Calculated properties

## Mg2TiPd9 (P4/mmm, no. 123), scandium substituting for titanium, 1 out of 4
HSE06 results
N(E) within ~0.4 eV of E_F: 0.592 states/eV per atom

## Sn5HgSe6 (C2/m), neutral Sn vacancy (site 3 of 3), 36-atom cell
r²SCAN+SOC results
N(E) within ~0.4 eV of E_F: 0.297 states/eV per atom

## Ba2MgRuO6 (Fm-3m, no. 225), iron substituting for magnesium, 1 out of 4
r2SCAN results
remark: not the ground state
N(E) within ~0.4 eV of E_F: 0.316 states/eV per atom
spin polarization near the Fermi level: 93.35 %
net μ_spin per cell: 14 Bohr magnetons
largest single-site spin moment (m_max): 3.992 Bohr magnetons

## Zr6PtGe2 (P31m, no. 157)
HSE06 results
N(E) within ~0.4 eV of E_F: 0.761 states/eV per atom

## rock-salt HfC (Fm-3m)
vdW-DF-cx results
N(E) within ~0.4 eV of E_F: 0.134 states/eV per atom

## Ti3Nb3Ta2C6 (Pm, no. 6)
rev-vdW-DF2 results
N(E) within ~0.4 eV of E_F: 0.422 states/eV per atom

## HfZrN2 (P-6m2)
PBEsol results
N(E) within ~0.4 eV of E_F: 0.249 states/eV per atom

## PtTe2 (P-3m1)
HSE06 results
N(E) within ~0.4 eV of E_F: 0.300 states/eV per atom

## Ba3MgLa3Se8 (R-3m, no. 166), neutral vacancy on the selenium sublattice (6-fold site), supercell of 30 atoms
r2SCAN results
N(E) within ~0.4 eV of E_F: 0.314 states/eV per atom

## Ti2MoAl (P4/mmm, no. 123)
r²SCAN+SOC results
N(E) within ~0.4 eV of E_F: 0.663 states/eV per atom

## ScTiSnN (P-3m1, no. 164)
r²SCAN+SOC results
N(E) within ~0.4 eV of E_F: 0.478 states/eV per atom

## FeCoNi (Pnma, no. 62)
optPBE-vdW results
N(E) within ~0.4 eV of E_F: 1.324 states/eV per atom
spin polarization near the Fermi level: -23.05 %
largest single-site spin moment (m_max): 2.426 Bohr magnetons

## Au4Ga3Sn3 (P3m1, no. 156), neutral vacancy on the gold sublattice (site 4 of 4), supercell of 40 atoms
vdW-DF2 results
N(E) within ~0.4 eV of E_F: 0.377 states/eV per atom

## Zr3GeN2 (P63/mmc, no. 194), niobium substituting for zirconium (3-fold site), 1 out of 18
r²SCAN+SOC results
N(E) within ~0.4 eV of E_F: 0.335 states/eV per atom

## Cu9Zn2Ge (P4/mmm, no. 123), neutral germanium-on-copper antisite (site 3 of 4), supercell of 48 atoms
PBEsol results
N(E) within ~0.4 eV of E_F: 0.282 states/eV per atom

## Cr3PdN (R-3m, no. 166), tin substituting for palladium, 1 out of 7
r2SCAN results
remark: not the ground state; doubtful
N(E) within ~0.4 eV of E_F: 1.095 states/eV per atom

## CrAg7 (Fm-3m), neutral Ag-on-Cr antisite, 32-atom cell
PBEsol results
N(E) within ~0.4 eV of E_F: 0.304 states/eV per atom
spin polarization near the Fermi level: -5.24 %
net μ_spin per cell: 12.95 Bohr magnetons
largest single-site spin moment (m_max): 3.886 Bohr magnetons

## LaNi6Cu6 (C2/m, no. 12), neutral vacancy on the copper sublattice (site 2 of 3), supercell of 26 atoms
BEEF-vdW results
N(E) within ~0.4 eV of E_F: 0.882 states/eV per atom

## Sc3Cu6Ga5 (C2/m)
HSE06 results
N(E) within ~0.4 eV of E_F: 0.387 states/eV per atom

## Ti6Rh7Al16 (Fm-3m, no. 225)
LDA results
N(E) within ~0.4 eV of E_F: 0.565 states/eV per atom

## Zr5Ti5Ge6 (Amm2, no. 38), neutral vacancy on the titanium sublattice (5-fold site), supercell of 32 atoms
HSE06 results
N(E) within ~0.4 eV of E_F: 0.404 states/eV per atom

## Rh3Ga5 (P-1), Pb substituting for Ga (site 3 of 5), 1 in 20
r²SCAN+SOC results
N(E) within ~0.4 eV of E_F: 0.300 states/eV per atom

## Co23B6 (Fm-3m)
r²SCAN+rVV10 results
N(E) within ~0.4 eV of E_F: 0.906 states/eV per atom
spin polarization near the Fermi level: -61.75 %
largest single-site spin moment (m_max): 2.230 Bohr magnetons

## Ni6Sb (P4/mmm, no. 123), neutral antimony-on-nickel antisite (site 1 of 3), supercell of 28 atoms
PBEsol results
N(E) within ~0.4 eV of E_F: 1.339 states/eV per atom
net μ_spin per cell: 0.001 Bohr magnetons
largest single-site spin moment (m_max): 0.000 Bohr magnetons